Calculated properties

Q: What does rMS-RPBEl give for SrZrPd₂ [P4/mmm] (-0.5% biaxial strain in the (001) plane)?
A: The volume is 22 Å³ per atom.

Q: What does GFN1-xTB (tight binding) give for ordered In₀.₂Al₀.₈P₀.₂As₀.₈ [R3m] (+3% biaxial strain in the (0001) plane, other dimensions held)?
A: The energy relative to the unstrained cell is 16.99 meV/atom and the mean in-plane stress, positive in tension is 3.765 GPa.

Task: estimate the DFT-LDA result for Sn4Si3Ge3 [Cm] (remark: doubtful: it includes the strain energy of another functional's geometry).
Answer: energy of mixing from Sn2Si3 and Sn2Ge3 in the C2/m structure 8.307 meV/atom

Q: What does r²SCAN give for antimonic oxide [Fdd2] (+2% biaxial strain in the (001) plane, other dimensions held) (remark: without LO-TO splitting)?
A: The highest zone-center phonon frequency is 880 cm⁻¹.